Simulation summary

chlorine-terminated silicon (100)-(2×1) with singly capped dimer atoms and 3.4 × 10¹⁴ cm⁻² of fluorine in place of chlorine, recoil ejection of F from the surface, primary knock-on atom F, 0.42 Å deeper than the outermost atom, 1 F–Si bond to the slab, directed along the normal toward vacuum, 1.18 nm² cell, 0 K / r2SCAN (remark: this method missed its lab check on differences between elements' cohesive energies) / energy cost of removing a neutral fluorine atom with all atomic positions fixed: 5.75 eV
pristine TiN(100) after an uptake of 16.8 F atoms nm⁻², recoil ejection of F from the surface, momentum imparted along the outward normal to the topmost atom, F, held to the surface by 1 F-Ti bond, 0.71 nm² surface cell at 0 K / r²SCAN+rVV10 on r²SCAN geometries (remark: not checked against measurements) / energy cost of removing a neutral fluorine atom with all atomic positions fixed: 5.65 eV
uncovered (-111) face of HfO2 in the monoclinic phase, recoil ejection of O from the surface, outermost O atom with 2 O-Hf bonds to the surface, recoil along the outward surface normal, 1.31 nm² cell, 0 K / r²SCAN+rVV10 on r²SCAN geometries (remark: not checked against measurements) / energy cost of removing a neutral oxygen atom with all atomic positions fixed: 9.91 eV
Si0.5Ge0.5(100)-(2×1), with one H on each dimer atom, then modified (H replaced by F: 3.3 per nm²), recoil ejection of F from the surface, momentum imparted along the outward normal to the topmost atom, F, held to the surface by 1 F-Si bond, 1.22 nm² surface cell at 0 K / r2SCAN (remark: not checked against measurements) / energy cost of removing a neutral fluorine atom with all atomic positions fixed: 5.84 eV
bare α-Al2O3(0001), recoil ejection of Al from the surface, PKA: Al with 6 Al–O bonds to the surface, depth from topmost atom: 1.01 Å, direction: outward normal, cell: 1.37 nm², temperature: 0 K / r²SCAN+rVV10 on r²SCAN geometries (remark: not checked against measurements) / energy cost of removing a neutral aluminum atom with all atomic positions fixed: 17.02 eV
initially bare Ru(0001), then modified (added Cl: 1.3 per nm²), recoil ejection of Cl from the surface, kick along the outward normal to the Cl atom, which has 3 Cl-Ru bonds to the surface and is outermost, 0.76 nm² cell at 0 K / r²SCAN+rVV10 on r²SCAN geometries (remark: the same calculation in r2SCAN missed its lab check on differences between elements' cohesive energies) / energy cost of removing a neutral chlorine atom with all atomic positions fixed: 4.09 eV
restructured a-Si3N4 with NH2 and NH, recoil ejection of Si(NH2) from the surface, surface-normal impulse toward the vacuum on all of Si(NH2), linked to the slab by 3 Si–N bonds, its Si located 2.25 Å below the uppermost atom, 1.16 nm² cell at 0 K / RPBE on r²SCAN geometries (remark: not checked against measurements; a learned potential made the glass) / neutral Si(NH2) removal energy at frozen geometry: 11.15 eV
α-quartz SiO2(0001) with 9.7 geminal silanols per nm², then modified (added HCl: 4.2 per nm²), recoil ejection of H3O from the surface, kick along the outward normal to the group H3O as a whole, which has no covalent bonds to the surface and whose O is outermost, 1.44 nm² cell at 0 K / PBEsol on r²SCAN geometries (remark: not checked against measurements; it's an ion on the surface but leaves neutral, so this includes moving an electron) / neutral H3O removal energy at frozen geometry: 6.42 eV
(111)-oriented copper with 4.6 × 10¹⁴ bromine atoms/cm² added to its bare surface, recoil ejection of Br from the surface, PKA: Br with 3 Br–Cu bonds to the surface, depth from topmost atom: 0.01 Å, direction: outward normal, cell: 0.66 nm², temperature: 0 K / PBEsol on r²SCAN geometries (remark: the same calculation in r2SCAN missed its lab check on differences between elements' cohesive energies) / energy cost of removing a neutral bromine atom with all atomic positions fixed: 3.40 eV
monolayer of WS2, recoil ejection of S from the surface, kick 25° from the outward normal at a random open azimuth to the S atom, which has 3 S-W bonds to the surface and is outermost, 1.39 nm² cell at 0 K / r2SCAN (remark: not checked against measurements) / energy cost of removing a neutral sulfur atom with all atomic positions fixed: 6.27 eV
clean Pd(110), recoil ejection of Pd from the surface, kick along the outward normal to the Pd atom, which has 7 Pd-Pd bonds to the surface and is outermost, 0.86 nm² cell at 0 K / RPBE on r²SCAN geometries (remark: the same calculation in r2SCAN missed its lab check on differences between elements' cohesive energies) / energy cost of removing a neutral palladium atom with all atomic positions fixed: 3.30 eV
monolayer of MoS2, then modified (S replaced by O: 2.9 per nm²), recoil ejection of MoO from the surface, kick along the outward normal to the group MoO as a whole with ligands that it shared with its neighbours, which has 4 Mo-S, 1 Mo-O and 2 O-Mo bonds to the surface and whose Mo lies 1.66 Å below the highest atom, 1.40 nm² cell at 0 K / HSE06 on r²SCAN geometries (remark: not checked against measurements) / neutral MoO removal energy at frozen geometry: 15.38 eV